An Al atom (bonded to H and 2 C, and to N of the surface) of intact adsorbed AlHMe2 on NH2- and NH-covered beta-phase Si3N4(0001) (6.0 and 6.0 per nm², respectively) (areal coverage of 0.67 per square nanometer) was studied in r2SCAN+rVV10, where its length of the Al–H bond equals 1.63 Å, its length of the Al–C bond equals 1.98 Å, its d(Al–N_surf) equals 2.01 Å and its height above the topmost non-hydrogen atom of the adsorbate-free surface equals 1.8 Å.
Within r²SCAN, the Al-H pair (Al_Ga–H_i) in wurtzite GaN [P6_3mc] (defect charge -1, Cs point symmetry) is found to have an Al–H bond length at the defect of 1.760 Å and a total spin magnetic moment of 0 Bohr magnetons.